First-principles data

Compound; Symmetry; Functional; Refractive index at 589 nm in a direction 4° from the a axis; Refractive index n along [010] at λ = 589 nm; Refractive index at 589 nm nearly normal to the ab plane
Cd2H2O6S; P21/c; r2SCAN shifted to the HSE06 gap; 1.69; 1.70; 1.70